Calculated properties

PBE predicts that N substituting for O in wurtzite MgO in P63mc (4.17% N) has a net spin magnetic moment per cell of 1 Bohr magnetons and a max. atomic spin moment m_s of 0.577 Bohr magnetons.
PBEsol predicts that Mg_V^× in LiMgVO4 in Cmcm (28-atom host supercell) (remark: doubtful) has a net spin magnetic moment per cell of 1.008 Bohr magnetons.
rev-vdW-DF2 gives Fe substituting for Sn (next to 6 S) in ZrSnS2Se2 in P3m1 (1 in 6) (remark: doubtful: the moment doesn't fit the electron count, so bands are partly filled on this k-mesh) a net spin magnetic moment per cell of 1.565 Bohr magnetons and a max. atomic spin moment m_s of 1.488 Bohr magnetons.
PBE+D3(BJ) gives V_Ge^× in CdZnSnGeO6 in R3 (40-atom host supercell) a net spin magnetic moment per cell of 4 Bohr magnetons and a max. atomic spin moment m_s of 0.448 Bohr magnetons.
LDA gives C substituting for N (next to 1 Ga and 3 In) in InGaAlN3 in P3m1 (1 in 18) (remark: doubtful: the moment doesn't fit the electron count, so bands are partly filled on this k-mesh) a net spin magnetic moment per cell of 0.750 Bohr magnetons and a max. atomic spin moment m_s of 0.354 Bohr magnetons.
LDA predicts that S substituting for F in cubic SrF2 in Fm-3m (1 in 16) has a net spin magnetic moment per cell of 1 Bohr magnetons and a max. atomic spin moment m_s of 0.471 Bohr magnetons.
AM05 predicts that Al_Si in GeSi2O6 in C2 (12.5% Al-doped) has a net spin magnetic moment per cell of 1 Bohr magnetons and a max. atomic spin moment m_s of 0.167 Bohr magnetons.
PBEsol gives V_Pb^× in PbSi2C3 in P63mc (36-atom host supercell) (remark: doubtful: the moment doesn't fit the electron count, so bands are partly filled on this k-mesh) a net spin magnetic moment per cell of 0.880 Bohr magnetons and a max. atomic spin moment m_s of 0.201 Bohr magnetons.